Calculated properties

Formula  Space group  Functional  Result
orthorhombic SnCu₂Tl₂S₄  Fmm2, no. 42  r2SCAN+rVV10  ρ 6.56 g cm⁻³; ΔE vs. competing phases 34 meV per atom; atomization energy per atom 3.60 eV per atom
tetragonal CdZr₂  I4/mmm, no. 139  r2SCAN  ρ 7.34 g cm⁻³; ΔE vs. competing phases -6 meV per atom; atomization energy per atom 4.28 eV per atom; D(E_F) 0.87 per eV per atom
LiNbO3-type SnZnO₃  R3c, no. 161  PBEsol  ρ 6.84 g cm⁻³; ΔE vs. competing phases 30 meV per atom
tetragonal Gd₄SiTe₃  I4/mmm, no. 139  r2SCAN  ρ 7.39 g cm⁻³; ΔE vs. competing phases 42 meV per atom; atomization energy per atom 4.86 eV per atom; D(E_F) 0.43 per eV per atom
ZnCN2  R-3m  r2SCAN+rVV10  ρ 4.18 g cm⁻³; ΔE vs. competing phases 29 meV per atom; atomization energy per atom 4.88 eV per atom
monoclinic Pd₂BiSbS₂  P2₁, no. 4  r2SCAN+rVV10  ρ 8.20 g cm⁻³; ΔE vs. competing phases 23 meV per atom; atomization energy per atom 3.83 eV per atom; D(E_F) 0.36 per eV per atom
NaSi2N3  Cmc21  r2SCAN+rVV10  ρ 3.20 g cm⁻³; ΔE vs. competing phases -137 meV per atom; atomization energy per atom 5.47 eV per atom
Cd3ZnTe4  I-42m  r2SCAN+rVV10  ρ 5.77 g cm⁻³; ΔE vs. competing phases 4 meV per atom; atomization energy per atom 2.48 eV per atom